DFT (PBEsol) predicts that Zn2AgLi (Fm-3m, cubic) has a λe-ph of 0.464 and an electron mean free path λ (300 K) of 12.89 nm.